Computed values

1. silver aluminium selenide (P-4m2), Cd(Ag) defect, on 1 of 8 sublattice sites: HSE06 calculated widest band gap in the vicinity of the Fermi level 1.564 eV, calculated ε(lowest unoccupied) − ε(highest occupied) 0.000 eV; vs expt.: undoped AgAlSe2 (chalcopyrite, I-42d): band gap = 2.55 eV
2. AuNi(110) slab (P4/nmm), 8.0 Å thick film: r2SCAN E_surf 1.43 J/m2